Compound, System, Method, Remark, Result
Cu self-diffusion along the coincidence interface of Cu(111) with two sheets of graphene, "near-coincidence match of 12:13 surface cells, in-plane rotation 16.1°, misfit accommodated by straining graphene -1.5% and -1.5%", r²SCAN+rVV10, the same calculation in r2SCAN missed its lab check; an idealized interface, migration barrier of the Cu vacancy (along [-101]) 0.65 eV; migration barrier of the Cu vacancy (along [1-21]) 0.65 eV; migration barrier of the Cu self-interstitial (along [-101]) 0.06 eV; migration barrier of the Cu self-interstitial (along [1-21]) 0.06 eV
SiH3SiH2(a) → SiH3(a) + SiH2(a) on the molybdenum (111) surface, -, optB88-vdW//rev-vdW-DF2, the same calculation in rev-vdW-DF2 missed its lab check, activation barrier from the adsorbed reactant 0.18 eV
the reaction dmap* → CH3N(CH3)CH2C(CH3)O* + H* on Si-terminated NiSi2(111), dmap: 1-dimethylamino-2-propoxide, harmonic transition-state theory on RPBE//rev-vdW-DF2, "the barrier may be too low, as DFT didn't follow the whole path", "log10 of the forward rate constant in s⁻¹ (200 °C) -1.9; log10 of the forward rate constant in s⁻¹ (300 °C) 0.8; log10 of the forward rate constant in s⁻¹ (400 °C) 2.7; log10 of the backward rate constant in s⁻¹ (300 °C, per site at unit coverages) 6.8"
clean Si0.75Ge0.25(001)-2×1, "band of the Si-H stretch of SiH2 bonded to two Si (2 modes per cell) at the reacting site after the step Si2H6(g) → Si2H5* + H* (at the two atoms of one dimer (bare Si and bare Si)), supercell cross-section 2.4 nm²", GGA-PBEsol, "not checked against measurements; the product may have lower forms; rough, from few k-points", "infrared intensity (per cell, summed over both in-plane directions) 83 km/mol"